First-principles data

Formula; Space group; System; Theory; Result; measured
S₃TiV(010) surface; P2₁/m; 9.7 Å film; DFT (r2SCAN); "mean distance to the nearest neighbour 2.288 Å; distance between the film's outermost nuclei 9.225 Å; shortest distance between two atoms 2.173 Å"; -
Al₄N₈Sc₃Y; Cm; -; r²SCAN+D3(BJ)-ATM; "calculated widest gap near the Fermi level 1.327 eV; calculated gap between filled and empty levels 1.327 eV"; -
BiLa₂Pd₂; P4/mbm; neutral Bi antisite on the Pd site, 30-atom cell; r²SCAN+SOC; density of states within about 0.4 eV of the Fermi level 0.542 states/eV per atom; -
Ir₄Sn₆Zr(001) surface; I4̄2m; 14.4 Å film; DFT (r2SCAN); work function 4.72 eV; -
cubic TiS2; Fd-3m; Ni substituting for Ti, 1 in 16; hybrid DFT (HSE06); "calculated widest gap near the Fermi level 0.271 eV; calculated gap between filled and empty levels 0.271 eV"; undoped TiS2 (CdI2 type, P-3m1): band gap = 0.3 eV (single crystal)
Ag₂BaZn₂; I4/mmm; -; r²SCAN+SOC; volume 23.1 Å³/atom; -
CaZn2AlSi; I-4m2; -; hybrid DFT (HSE06); calculated band gap 0.00 eV; -
AuI₂Rb₃; I4/mmm; -; r²SCAN+D4; volume 47.4 Å³/atom; -
As₂CdSi; P4̄m2; neutral Cd-site vacancy, 32-atom cell; DFT (r2SCAN); "mean outward shift of the defect site's first shell of neighbours -0.298 Å; largest shift of a host atom 0.405 Å"; -
Rh5Sn; Cmmm; (010) surface, 17.4 Å film; DFT (r2SCAN); work function 4.85 eV; -
Al₅Ba₄GaSr; P6̄m2; In replacing Ga, 1 in 4; DFT (r2SCAN); "lattice constant a 6.037 Å; lattice constant c 11.02 Å; mean distance from the doped site to its 5 nearest neighbours 3.589 Å; change in volume per atom 0.630 %"; -
F₂O₃Te₂; P1̄; P replacing O (site 3 of 3), 1 in 12; rVV10; substitution energy 4.44 eV; -